Simulation summary

monoclinic zirconium(IV) oxide (space group P2_1/c, no. 14), interstitial fluorine next to a fluorine substitutional on oxygen, charge 0, on the O site with 3 Zr at 2.05 to 2.16 Å, atom: F with 1 F at 2.24 Å, 3 Zr at 2.27 to 2.44 Å and 7 O at 2.39 to 2.87 Å, part of the defect; r²SCAN; Bader charge of F (ground state) -0.81 e
SOCl2 adsorption complex on clean Co(0001), coverage 1.19 per nm², reacted: split into S (on Co), O (on Co) and 2 × Cl (on Co), 1 S-O and 2 S-Cl bonds opened; r²SCAN+rVV10; net Bader charge on the adsorbate's original atoms -2.73 e; work function change on adsorption 0.24 eV; magnitude of the adsorbate's Hirshfeld spin moment 0.58 μB
polar orthorhombic (Pca21) ZrO2 with Ca on 3.12% of the cation sites and compensating vacancies on 1.56% of the O sites, (001) film at +2% biaxial strain, one quasi-random Zr31CaO63 cell, uniform polarization reversal with the polar and spacer layers swapping roles; r²SCAN+rVV10 (remark: not checked against measurements; the path passes a structure below both polar states); switching barrier 17.9 meV per formula unit
polar orthorhombic (Pca21) Hf0.5Zr0.5O2 with Yb on 18.8% of the cation sites and compensating vacancies on 4.69% of the O sites, stress-free, one quasi-random Hf13Zr13Yb6O61 cell; GGA-PBEsol (remark: not checked against measurements; the polar phase is strongly distorted; 4f levels left out); calculated band gap (counting any defect levels) 3.39 eV